DFT results

Crystal & Symmetry & Case & Theory & Remark & Result \\
\hline
Cl atom loss from gaseous SnCl(OH)2 to form Sn(OH)2 & - & - & r²SCAN-D4//ωB97X-D3(BJ) & not checked against measurements & BDE at 0 K 2.02 eV \\
a-InGaZnO (In:Ga:Zn = 1:3:6) & - & O atom (neighbours Ga at 1.86 Å (which has 4 O), Ga at 1.98 Å (4 O), Zn at 2.06 Å (4 O), Zn at 2.08 Å (4 O); 3.01 Å from the defect) at an O vacancy (charge 0; the missing O was bonded to 2 Ga and 1 Zn; nearest metals Ga at 1.3 Å, Ga at 1.7 Å, Zn at 2.3 Å, Ga at 3.1 Å and Zn at 3.1 Å) & HSE06 on r²SCAN geometries & such values missed their lab check; a learned potential made the glass & ¹⁷O C_Q -3.48 MHz; quadrupolar asymmetry parameter η_Q 0.20 \\
low-density a-InGaZnO4 (ρ = 4.75 g/cm³) & - & In atom (bonded to 5 O at 2.03 to 2.23 Å), non-defective cell, melt-quench realization 2 & LAK on r²SCAN geometries & such values missed their lab check, which had only other elements; a learned potential made the glass & nuclear quadrupole interaction constant C_Q(¹¹⁵In) 403 MHz \\
α-cristobalite SiO2(101) with 4.9 Q³ silanols/nm² & - & O atom (bonded to C and Hf; accepting an H bond from O; one of 4 alike) of intact adsorbed Hf(OMe)4, coverage = 0.61/nm2 & r²SCAN ΔSCF on r²SCAN+rVV10 geometries & not checked against measurements & O 1s core-level shift (CLS) from the O with bonded neighbors C and Hf in an isolated Hf(OMe)4 molecule -0.26 eV; initial-state part of the O 1s shift (relative to O bonded to C and Hf in gaseous Hf(OMe)4) 0.42 eV; final-state (screening) part of the O 1s shift (relative to O bonded to C and Hf in gaseous Hf(OMe)4) -0.68 eV \\
dissociation of surface-bound cyclo[CH2CH2CH2CH2CH] into cyclo[CH2CH2CH2CHCH]* and H* on NiSi2(111) terminated by Si & - & - & rev-vdW-DF2 & not checked against measurements & ΔE_rxn (species adsorbed separately) 0.38 eV \\
O3 adsorbed on Si0.5Ge0.5(100), with OH on each dimer's Si and H on its Ge, on alternate sides of the row & - & coverage 0.82 per nm², intact & rev-vdW-DF2//r²SCAN+rVV10 & not checked against measurements; the gap nearly closes, so it's sensitive to the cell and method; one random arrangement of the alloy; at best metastable, as a reacted form is lower in r2SCAN+rVV10; a bond of the surface opens & E_ads (negative for stable adsorption) -1.08 eV \\
Si–O bond cleavage in Si(OH)2F-OSi(OH)3 (a cluster model of SiO2) by HF2⁻ in aqueous solution & - & associative pathway, 3 additional explicit waters, etchant concentration 1 mol/L & B3LYP-D4/C-PCM & this method missed its lab check & Gibbs free energy rise ΔG (25 °C, between the two barrier-defining points of ωB97M-V) 35.2 kJ mol⁻¹ \\
NiAl (nickel monoaluminide) & No. 221 & Rh dopant on a Ni site & DFT (PBEsol) & not checked against measurements & E_f − E_f,min for Rh sites, Ni-rich limit bounded by zero native defect formation energy 0.00 eV; E_f − E_f,min for Rh sites, Al-rich limit bounded by zero native defect formation energy 0.00 eV; defect formation energy relative to the lowest-energy Rh site, with chemical potentials halfway between their extremes 0.00 eV \\
CH3C(CH)(CH3)NH2(a) → CH3C(C)(CH3)NH2(a) + H(a) on the Ir(111) facet & - & - & rev-vdW-DF2 & - & stretched C-H bond length in the TS geometry (bond breaking) 1.50 Å; magnitude of the imaginary vibrational wavenumber at the saddle point, slab kept rigid 743 cm⁻¹; net QTAIM charge on the adsorbate in the transition state -0.10 e; ZPE(TS) − ZPE(reactant state) -0.16 eV \\
a-InGaZnO (In:Ga:Zn = 3:1:2) & - & H atom (of a hydroxyl; nearest O at 0.987 and 1.75 Å; its O has Zn at 2.01 Å (which has 4 O), Ga at 2.04 Å (5 O), Zn at 2.23 Å (5 O)) at interstitial H (charge +1; as a hydroxyl; nearest metals In at 2.5 Å, Zn at 2.5 Å, Zn at 2.5 Å, Ga at 2.7 Å and Ga at 3.0 Å) & LAK on r²SCAN geometries & such values missed their lab check, which had only other elements; a learned potential made the glass & ²H quadrupole coupling constant C_Q 0.223 MHz; quadrupolar asymmetry parameter η_Q 0.10 \\
polar orthorhombic hafnium oxide & No. 29 & F dopant on an O site, at the 4a Wyckoff position with 3 Hf + 1 O neighbours, average distance 2.21 Å & r2SCAN meta-GGA & - & Bader charge of the F atom in charge state +1 -0.82 e; Bader charge of the F atom in charge state -1 -0.82 e \\
gas-phase dissociation RhMe3 → RhMe2 + CH3 & - & - & ωB97M-V//ωB97X-D3(BJ) & not checked against measurements & BDE at 0 K 2.38 eV \\
adsorbate-free Cu (111) facet & - & O atom (bonded to H and C) of intact adsorbed EtCOOH, coverage = 1.14/nm2 & r²SCAN ΔSCF on r²SCAN+rVV10 geometries & not checked against measurements & core-level O 1s binding-energy shift (relative to O bonded to H and C in gaseous EtCOOH, after adding the adsorbate-free surface's work function) -1.61 eV; initial-state part of the O 1s shift (relative to O bonded to H and C in gaseous EtCOOH, after adding the adsorbate-free surface's work function) 1.25 eV; final-state (screening) part of the O 1s shift (relative to O bonded to H and C in gaseous EtCOOH, after adding the adsorbate-free surface's work function) -2.86 eV \\
RhSi (rhodium silicide) & No. 62 & (101)-oriented surface, outer planes as cut: Si/Si/Si/Si at depths of 0.0/0.5/1.6/2.0 Å, axes: 5.6 × 3.1 × 6.4 Å & rev-vdW-DF2 & not checked against measurements; the surface reconstructs far from this termination & surface energy σ (at mid-range chemical potentials) 2.67 J/m2; surface energy σ (Si-poor limit) 3.28 J/m2; surface energy σ (Si-rich limit) 2.06 J/m2 \\
hydroxylated m-ZrO2(-111) with 4.5 × 10¹⁴ bridging OH/cm² & - & tetrakis(dimethylamido)hafnium adsorbed on a full inhibitor layer of butanethiol (bound by BuSH + OH* → C4H9S* + H2O; 3.0 per nm²), less one molecule per cell,, 1.33 nm² supercell, gas pressure 10 Pa & transition-state theory on HSE06-D3(BJ)//r²SCAN+rVV10 & not checked against measurements; with estimated vibrations & lg θ_eq for molecular adsorption at 250 °C, with no reactions considered -6.3 \\
gas-phase reaction Al(C2H5)F2 → AlF2 + C2H5 & - & - & a collision-limit estimate on r²SCAN-D4//PBE0-D3(BJ) with Lindemann falloff & not checked against measurements & lg(k_upper / s⁻¹) at 300 °C, 100 Pa of N2 -8.4 \\
monoclinic Hf0.5Zr0.5O2, space group P21/c, doped with yttrium (12.5% of cation sites) and containing 3.12% compensating oxygen vacancies & - & fully relaxed, single Hf14Zr14Y4O62 SQS & r²SCAN+rVV10 & - & minimum pseudocubic lattice parameter 5.159 Å; intermediate edge length of the pseudocubic cell 5.218 Å; largest pseudocubic lattice parameter 5.310 Å \\
reaction Ta((CH3)3CN)(N(CH3)2)3(g) + 2 SiH2I2(g) → TaSi2(s) + CH3C(CH2)CH3(g) + 2 CH3NCH2(g) + 2 HCN(g) + 7/2 H2(g) + 4 HI(g) & - & - & CCSD(T) with measured sublimation enthalpies and rev-vdW-DF2's formation energy of the solid & - & ΔH(298 K) of reaction 7.53 eV \\
gaseous RhH(PF3) & - & name: hydrido(trifluorophosphine)rhodium & binary-encounter-Bethe (BEB) theory on Hartree-Fock orbitals with an ωB97M-V threshold & not checked against measurements; Hartree-Fock's electronic state may differ from DFT's & 10 eV total electron ionisation (EI) cross-section 0.246 Å²; 12 eV total electron ionisation (EI) cross-section 0.708 Å²; 15 eV total electron ionisation (EI) cross-section 1.79 Å²; 20 eV total electron ionisation (EI) cross-section 3.61 Å²; 30 eV total electron ionisation (EI) cross-section 6.89 Å²; 50 eV total electron ionisation (EI) cross-section 10.0 Å² \\
bare Ru(0001) versus amorphous TiO2 with 4.1 OH per nm² & - & initial uptake of bis(cyclopentadienyl)ruthenium with no inhibitor, precursor at 10 Pa & transition-state theory on r²SCAN+rVV10 (no better than guessing on published processes) & this method missed its lab check on sticking probabilities; first steps on ideal surfaces, not a film's selectivity; one patch of a glass that a learned potential made; this approach missed its lab check on selectivity; uptake on Ru(0001) may be too high & orders of magnitude by which uptake on Ru(0001) is faster than on TiO2 at 150 °C 12.3; orders of magnitude by which uptake on Ru(0001) is faster than on TiO2 at 250 °C 10.9; orders of magnitude by which uptake on Ru(0001) is faster than on TiO2 at 350 °C 9.9 \\
TaPd2 & No. 71 & - & r²SCAN+SOC + Boltzmann transport & the same calculation in r2SCAN missed its lab check & a-axis phonon-limited resistivity at 373 K 17.1 μΩ cm; phonon-limited electrical resistivity along b at 373 K 15.4 μΩ cm; electrical resistivity due to phonon scattering at 373 K, current along c 40.4 μΩ cm; orientationally averaged phonon-limited resistivity at 373 K 20.2 μΩ cm \\
Ta2AlC & No. 194 & diffusion of interstitial W & r2SCAN meta-GGA & not checked against measurements & migration energy in the (001) plane 1.20 eV; upper bound on the 3D migration barrier 9.13 eV; highest saddle-point energy along the W diffusion path relative to bulk W 4.37 eV \\
[In(NH2OH)(OH)(H2O)4]²⁺ complex in water & - & octahedral, singlet, ligand bound by 1 O on N, protonated at amine N; ligand, in any protonation state: hydroxylamine & B3LYP-D4/C-PCM with no outer waters & - & harmonic wavenumber of the highest-frequency mode 3803 cm⁻¹ \\
initially bare bixbyite In2O3(111), after adsorbing 10.1 H per nm² & - & 1.78 nm² cell & rev-vdW-DF2//r²SCAN+rVV10 & a rebuilt layer, which a real surface needn't reach; electrons probably enter the slab's conduction band, so it's sensitive to the cell and method & vacuum level offset between the modified and unmodified surfaces (modified minus unmodified), referenced to the bulk-like region of the slab -1.31 eV \\
4H-SiC (P63mc) doped with nitrogen to 3.0×10²¹ cm⁻³ (6.25% of the carbon sites) & - & periodic supercell, dopant charge state q = 0, k site next to 4 Si, undoped r2SCAN cell parameters, site point group 3m, SOC not included & r2SCAN meta-GGA & not checked against measurements; another form is close in energy, and other methods may prefer it & Fermi level position above the conduction band edge of the undoped host in the rigid-band approximation (RBA) at the same electron count 0.545 eV; D(E_F) for rigid bands of the pure host at matched electron density 1.1e+22 per eV per cm³ \\
dissociative attachment process e + RuH2(CO) → H + RuH(CO)⁻ in the gas phase & - & - & B2GP-PLYP-D3(BJ)//ωB97X-D3(BJ) & not checked against measurements; a ground state's spin is unsure; spin-contaminated & thermochemical threshold at 0 K 1.84 eV \\
perovskite compound BaSnO3 & - & pseudomorphic (001) layer, in-plane strain ε_xx = ε_yy = 0%, I4/mcm, pseudocubic axes b ≥ a, one domain, constant-strain conditions at 0 K & DFT-LDA & not checked against measurements; its symmetry isn't settled & out-of-plane dielectric constant between fields of ±1 MV/cm 20.5; induced out-of-plane polarisation at a field of 1 MV/cm 1.73 μC/cm²; ESD (1 MV/cm, field normal to film) 0.86 J/cm³ \\
AlCl3(a) → AlCl2(a) + Cl(a) on the W(110) facet & - & - & optB88-vdW//rev-vdW-DF2 & this method puts whole depositions too far uphill; a pose with a barely broken bond is lower & ΔE_rxn (species adsorbed separately) -0.22 eV \\
wurtzite AlN with B on 8.33% of the cation sites and La on 8.33% of the cation sites & - & stress-free, one quasi-random Al40B4La4N48 cell & r²SCAN+rVV10 & - & crystallographic density 3.763 g/cc; effective polar phonon frequency perpendicular to c 561 cm⁻¹; effective polar-mode frequency along the c-axis 548 cm⁻¹ \\
β-ZrF4(-111) & - & reaction Zr* + 4 F* + 2 HBr(g) → Zr vacancy + ZrF2Br2(g) + 2 HF(g) at a top Zr atom (originally bonded to 6 F), 1.80 nm² cell & r²SCAN+rVV10 & this method missed its lab check on which materials etch & energy of the overall reaction per atom removed 3.10 eV \\
fragmentation of TeF into tellurium and fluorine atoms in the vapor phase & - & - & ωB97M-V//ωB97X-D3(BJ) & not checked against measurements & BDE at 0 K 3.50 eV \\
NbZn16 & No. 63 & - & r²SCAN+rVV10//rev-vdW-DF2 & not checked against measurements & formation energy -0.06 eV per atom \\